Computed values

fluorinated m-ZrO₂(-111) slab with F coverage of 18.0 nm⁻², recoil ejection of ZrF from the surface, kick away from the surface along its normal, on ZrF as a whole incl. bridging ligands, 3 Zr-O, 3 Zr-F and 1 F-Zr anchoring bonds, Zr 2.30 Å below the topmost atom, 1.33 nm² cell, 0 K by r2SCAN molecular dynamics (remark: not checked against measurements; may be off, as the trajectory didn't conserve energy well) → estimated kinetic energy of outward center-of-mass motion of escaped ZrF₂O for a recoil of 17.5 eV 0.41 eV